Computed values

PET-MAD-S 1.6+D3(BJ) (machine-learned potential) predicts that tetragonal AgCuSe4SiZn in I-4 has a mean atomic volume of 22.2 Å^3/atom.